DFT results

At the DFT-PBEsol level, Cd3TeS2 (No. 36) shows a formation energy of -0.5 eV per atom.
At the DFT-r2SCAN level, Ba2SrCaTi4O12 (I4/mmm) shows a formation energy of -3.4 eV per atom.
According to DFT-PBEsol, Cl substituting for Se (next to 1 Cd and 3 Zn) in CdZnSe2 (P3m1) (12.5% Cl) has a lattice constant a of 4.175 Å, a lattice constant c of 6.826 Å, a mean distance from the doped site to its 4 nearest neighbours of 2.650 Å and a change in volume per atom of 2.608 %.
According to PBE+D3(BJ), Al incorporated on the Ga sublattice in In3GaSe2S2 (No. 156) (under -3% of biaxial strain in the (0001) plane, 1 in 4) has a lattice constant a of 3.770 Å, a lattice constant c of 16.61 Å, a mean distance from the doped site to its 4 nearest neighbours of 2.491 Å and a change in volume per atom of 0.059 %.
At the DFT-r2SCAN level, TiVO4 (No. 31) shows a magnetic moment of 0.2 μB per atom.
According to MEAM (force field), PtNi3 (No. 15) has a volume of 12 Å³ per atom.
At the DFT-PBEsol level, the (11-20) surface of Al3N2As (P3m1) (6.5 Å film) shows a calculated band gap of 0.5 eV.
Experimentally, ZrN (Fm-3m) has a work function of 3.9 eV. According to DFT (LDA), a (110) slab of rock salt ZrN (No. 225) (9.7 Å film) has a work function of 2.6 eV.
According to PBEsol+D3(BJ), Si incorporated on the As sublattice (next to 3 Ga and 1 In) in InGa2As3 (No. 44) (1 in 15) (remark: doubtful: it includes the strain energy of another functional's geometry) has a substitution energy of 1.3 eV.
According to DFT-PBEsol, InGaAl4N6 (No. 8) has an electron effective mass of 0.25 electron masses.
According to DFT (LDA), a (100) slab of Li2HfO3 (No. 12) (4.7 Å film) has a surface energy of 0.8 J/m².
According to DFT-r2SCAN, a neutral C vacancy (site 3 of 3) in Si6C5Ge (No. 25) (48-atom cell) has a mean outward shift of the defect site's first shell of neighbours of -0.067 Å and a largest shift of a host atom of 0.379 Å.
At the PBE+D3(BJ) level, a sheet of Sb2S3 (Pnma) (1 layer) shows a mean distance to the nearest neighbour of 2.527 Å, a height between the outermost atoms of 5.139 Å, a lattice constant a of 3.824 Å and a lattice constant b of 10.59 Å.
At the SevenNet-0 (machine-learned potential) level, Sr3Fe2O5 (Immm) shows a volume of 15 Å³ per atom.
At the DFT-r2SCAN level, Cs2Pb2BrCl5 (No. 139) shows a volume of 37 Å³ per atom.
At the DFT-PBEsol level, ordered RuP0.5Sb0.5 (No. 31) shows a calculated band gap of 0.0 eV.